Simulation summary

BaCdO2 (P3121) was studied in TASK, where its theoretical energy difference ΔE_g between the smallest direct and fundamental band gaps in TASK equals 0.01 eV.

SrMgO2 (#152) was studied in TASK, where its theoretical energy difference ΔE_g between the smallest direct and fundamental band gaps in TASK equals 0.13 eV.

Within TASK, Sr4As2O (#139) is found to have a theoretical energy difference ΔE_g between the smallest direct and fundamental band gaps in TASK of 0.08 eV.

Within TASK, strontium orthoarsenate (#166) is found to have a theoretical energy difference ΔE_g between the smallest direct and fundamental band gaps in TASK of 0.06 eV.

hexagonal delafossite copper scandium oxide was studied in TASK, where its theoretical energy difference ΔE_g between the smallest direct and fundamental band gaps in TASK equals 0.01 eV.

barium ditelluride (#140) was studied in TASK, where its theoretical energy difference ΔE_g between the smallest direct and fundamental band gaps in TASK equals 0.76 eV.

Within TASK, CsOCN (Ima2) is found to have a theoretical energy difference ΔE_g between the smallest direct and fundamental band gaps in TASK of 0.00 eV.

Within TASK, ScAlCO (#186) is found to have a theoretical energy difference ΔE_g between the smallest direct and fundamental band gaps in TASK of 1.26 eV.